Computed values

CoNb6 (space group I4/mmm), uniaxial ε_[001] = +1.5%, ε⊥ = 0 / DFT (r2SCAN) / nearest-neighbor distance averaged over all atoms: 2.784 angstrom / shortest Co–neighbor distance in the first coordination shell: 2.727 angstrom / maximum first-shell Co–neighbour separation r_max: 2.727 angstrom
Ag2MgSiO4 (space group I-4), at a pressure of 2 GPa / hybrid DFT (HSE06) / CBM effective mass: 0.40 m₀
Nb3Ru4Pt (space group I4/mmm) / DFT (PBEsol) / formation energy from the elements: -0.19 eV/atom
Ag7Cu3 (space group C2/m) / hybrid DFT (HSE06) / density of states within about 0.2 eV of the Fermi energy: 0.228 states/eV per atom
Ga3Se4 (space group R-3m) / r2SCAN+D3(BJ) / calculated band gap Eg: 0.00 eV
ZrRuCoAl (space group F-43m) / DFT (PBEsol) / lowest zone-center optical phonon frequency (negative if imaginary): 217.8 cm⁻¹
CoIrF6 (space group R-3) / DFT (PBEsol) / density of states within about 0.4 eV of the Fermi energy: 0.721 states/eV per atom / spin polarization ratio near the Fermi energy: -64.92 % / highest spin moment of any atom: 2.699 Bohr magnetons
BaTeBr6 (space group C2/m) / DFT (r2SCAN) / average volume per atom: 37.1 Å3/atom
ScMn3Au12 (space group P4/mmm) / MACE-MPA-0 (machine-learned potential) (remark: not the ground state) / formation energy from the elements: -0.15 eV/atom
Bi6S2Te7 (space group C2/m), -4.5% equibiaxial strain in (100), other strain components zero / GW (G0W0@r2SCAN) / calculated lowest direct bandgap: 0.509 eV
Sc2RuPt (space group Fm-3m) / DFT (r2SCAN) / density: 9.496 g/cm3 / nearest-neighbor distance averaged over all atoms: 2.799 angstrom / lattice constant a: 6.464 angstrom / average distance from the Pt site to its 8 nearest neighbors: 2.799 angstrom
C11H15CuCl2N2O2 (space group P1), using the C11H15AuCl2N2O2 cell parameters / rVV10 (remark: doubtful: the cell isn't fully relaxed) / orientationally averaged effective hole mass (harmonic average): 3.813 m₀
CePt4In (space group F-43m) / hybrid DFT (HSE06) / average volume per atom: 18.2 Å3/atom
LuScSb (space group I4/mmm) / PET-OMat-S (machine-learned potential) / average volume per atom: 24.8 Å3/atom
TlSbF6 (space group R-3m), started as C2/m / DFT (PBEsol) / second-order elastic constant C33: 33.91 GPa / second-order elastic constant C44: 5.13 GPa / energy relative to the R-3m phase: 0.03 meV/atom / isotropic Poisson ratio (VRH): 0.334 / longitudinal acoustic velocity (polycrystalline average): 2.300 km/s / shear sound speed (polycrystalline): 1.148 km/s
C10H14N4NiO10 (space group P-1), at a pressure of 2 GPa / r2SCAN+rVV10 / net magnetic moment μ: 0.05 Bohr magnetons per atom
PbNb2S6 (space group P-31m) / DFT (PBEsol) (remark: without LO-TO splitting) / top zone-centre optical mode: 369 cm⁻¹
Ta2W3Nb2 (space group R-3m) / DFT (PBEsol) / average volume per atom: 16.6 Å3/atom
Pb2Sn3HgTe6 (space group C2/m), -1.6% uniaxial strain parallel to [010] / DFT (PBEsol) (remark: doubtful) / strain energy Es: 1.351 meV/atom
K2PbBr6 (space group I4/m) / DFT (LDA) / average volume per atom: 30.0 Å3/atom
NaRuFeP2 (space group I-4m2) / PBEsol+DMFT / maximum dynamically screened moment of a d shell in the paramagnetic state: 0.391 Bohr magnetons / maximum instantaneous local moment of a d shell: 1.742 Bohr magnetons / quasiparticle mass enhancement: 1.371
Hf4PbC2Se (space group P-6m2) / r2SCAN+SOC (remark: doubtful: it includes the strain energy of another functional's geometry) / formation energy from the elements: -1.05 eV/atom
Pb2Sn6Se7S (space group Cm), (010) plane strained biaxially by -2% / r2SCAN+rVV10 / lattice constant a: 12.43 angstrom / lattice constant b: 8.583 angstrom / c-axis lattice parameter: 8.452 angstrom / density: 6.768 g/cm3 / nearest-neighbor distance averaged over all atoms: 2.715 angstrom / shortest Se–neighbor distance in the first coordination shell: 2.665 angstrom
Cs4TiVF10 (space group C2/m) / MACE-MPA-0 (machine-learned potential) / modulus of rigidity (Hill average): 7.58 GPa / Hill Young's modulus EH: 20.77 GPa / isotropic Poisson ratio (VRH): 0.369 / longitudinal acoustic velocity (polycrystalline average): 3.067 km/s / shear sound speed (polycrystalline): 1.397 km/s / θD^el: 167.6 K